Crystal	Symmetry	Theory	Energy of formation [eV per atom]
Re3S4Te4W	R3m	PET-MAD-S 1.6 (machine-learned potential)	-0.49